Calculated properties

4H-SiC [P63mc], B on Si's site next to C on Si's site, 4H polytype, charge 0, C1 symmetry, local vibrational mode: the 4th highest of 5 found about its light atoms, in a phonon gap
functional: DFT (r2SCAN)
remark: further local modes may be missing
fractional contribution to the mode's kinetic energy from one C neighbor 1.69 Å from the defect C (top contributor of 2 such neighbors): 0.28
fraction of the mode's kinetic energy on one C atom 1.68 Å from the defect C atom: 0.24
fraction of the mode's kinetic energy localized on the defect's C atom: 0.13
mode KE fraction on a C neighbor at 1.69 Å from the defect C (lower value of 2 such neighbors): 0.07

ZB InP, pair made of P-site O and P-site C, charge 0, Cs symmetry, local vibrational mode: the 5th highest of 6
functional: DFT (r2SCAN)
remark: the structure may be metastable in r2SCAN
fraction of the mode's kinetic energy localized on the defect's O atom: 0.90
angle of the mode eigenvector to a ⟨110⟩ axis at the defect's oxygen atom: 4 degrees

hexagonal La2O3 [P-3m1], Al on La's site, charge +1, C1 but nearly Cs symmetry, local vibrational mode: the 4th highest of 4
functional: DFT (r2SCAN)
fraction of the mode's kinetic energy localized on the defect's Al atom: 0.28
fraction of the mode's kinetic energy on an O atom 1.80 Å from the defect's Al (largest fraction among 3 such atoms): 0.21
normalized kinetic energy distribution (KED) weight in the mode for a neighboring O atom 1.81 Å away from the defect's Al: 0.16
mode kinetic energy fraction on O at 1.80 Å from the defect Al atom (2nd highest value among 3 such neighbors): 0.13
fraction of the mode's kinetic energy on an O atom 1.80 Å from the defect's Al (3rd largest fraction among 3 such atoms): 0.09
angle of the mode eigenvector to the crystallographic c axis at the defect's aluminum atom: 13 degrees

wurtzite GaN [P6$_3$mc], pair made of a N interstitial and Ga-site Sc, charge +2, Cs symmetry, local vibrational mode: the 3rd highest of 3, in a phonon gap
functional: DFT (r2SCAN)
fraction of the mode's kinetic energy on one N atom 1.18 Å from the defect N atom: 0.39
fraction of the mode's kinetic energy localized on the defect's N atom: 0.36
fraction of the mode's kinetic energy on a Sc atom 2.31 Å from the defect's N atom: 0.09
fraction of the mode's kinetic energy on a Ga atom 2.02 Å from the defect's N atom: 0.04
angle of the mode eigenvector to the crystallographic c axis at the defect's nitrogen atom: 26 degrees

diamond-cubic Ge, pair made of a substitutional P impurity and a substitutional B impurity, at the measured lattice, charge 0, C3v symmetry, local vibrational mode: the 4th highest of 4
functional: DFT (r2SCAN)
2nd highest kinetic energy distribution (KED) fraction among the 3 germanium atoms 2.18 Å from the defect's boron: 0.03
3rd highest kinetic energy distribution (KED) fraction among the 3 germanium atoms 2.18 Å from the defect's boron: 0.03
angle of the mode eigenvector to a ⟨111⟩ axis at the defect's phosphorus atom: 0 degrees

zinc-blende SiGe [F-43m], vacancy of Ge next to interstitial O, an ordered alloy, charge 0, C2v symmetry, local vibrational mode: the 2nd highest of 5, mostly of atoms other than the defect's O
functional: DFT (r2SCAN)
fraction of the mode's kinetic energy on a Si atom 1.69 Å from the defect's O atom (larger fraction of 2 such atoms): 0.45
lesser of the fractional contributions to the mode kinetic energy from the 2 Si neighbours 1.69 Å away from the O of the defect: 0.45
fraction of the mode's kinetic energy localized on the defect's O atom: 0.09

B4 ZnO, pair made of O-site S and O-site N, charge -1, C1 symmetry, local vibrational mode: the 3rd highest of 4
functional: DFT (r2SCAN)
fraction of the mode's kinetic energy localized on the defect's N atom: 0.81
fraction of the mode's kinetic energy on a Zn atom 1.91 Å from the defect's N atom: 0.04
fraction of the mode's kinetic energy on a Zn atom 1.90 Å from the defect's N atom: 0.02
angle of the mode eigenvector to the crystallographic c axis at the defect's nitrogen atom: 23 degrees

HfO2 [Pca21], C on O's site next to Zr on Hf's site, charge -2, at a 4-fold site of O, C1 symmetry, local vibrational mode: the only one
functional: DFT (r2SCAN)
fraction of the mode's kinetic energy localized on the defect's C atom: 0.81